Calculated properties

silicon and cerium co-doped HfO2, monoclinic P21/c polymorph, 6.25% and 6.25% of cation sites respectively, fully relaxed Hf28Si2Ce2O64 supercell, one special quasi-random structure | LDA | mean static dielectric constant at fixed strain 18.5 | ε_min^S (static, smallest principal value) 16.2 | middle eigenvalue of the static dielectric tensor at fixed strain 18.5 | highest principal static k value at fixed strain 20.7